First-principles data

Task: estimate the DFT (r2SCAN) result for C interstitial near the nitrided SiO2–4H-SiC(11-20) interface (0.1 Å deep in amorphous SiO2 measured from interface 2, +2 state with 1 H, 1 N and 1 Si neighbours, -2 state with 1 O and 2 Si neighbours) (remark: one site in one model; includes a wider rearrangement of the stack; its rebonding leaves an atom further out short of a bond; the defect moves or rebonds away from this site; not converged with the cell's size; the same calculation in HSE06 missed its lab check).
Answer: U_eff (q = -1) -0.62 eV

Task: estimate the DFT (r2SCAN) result for O_i near the a-HfO2/a-SiO2 interface (4.0 Å deep in the amorphous SiO2 measured from interface #1, number of bonds: 2 to O for charge +2 e, 3 to Hf for charge -2 e) (remark: one site in one model; the defect moves or rebonds away from this site; its depth differs with its charge; the same calculation in HSE06 missed its lab check).
Answer: U_eff (q = +1) 0.36 eV and U_eff (q = 0) 0.54 eV